Simulation summary

- aqueous-phase scission of the indium–arsenic bond in In(OH)₂(H₂O)-AsH₂ (a molecular model for InAs) by HF, 3 further explicit waters, etchant at 1 mol/L, an alternative to the lowest path found, a path on which the metal first binds the new group: PBE0-D3(BJ)/SMD//B3LYP-D4 (remark: this method missed its lab check; the metal has fewer neighbors than in many solids, so may react far more easily than its film; the metal may hold too few waters; ωB97M-V's barriers on metals are below measured ones) Gibbs free energy barrier at 25 °C (largest rise from the reactants or any preceding minimum) 93.2 kJ/mol
- aqueous cleavage of the Ge-N bond of Ge(OH)3-NHGeH3 (a cluster model of germanium oxynitride) by F⁻, 3 further explicit waters, etchant at 1 mol/L, associative path: LC-ωPBE-D3(BJ)/SMD//B3LYP-D4 (remark: this method missed its lab check) Gibbs free energy barrier at 25 °C (largest rise from the reactants or any preceding minimum) 54.8 kJ/mol, base-10 logarithm of the per-bond Eyring rate in s⁻¹ at 25 °C and an etchant concentration of 1 mol L⁻¹ 3.2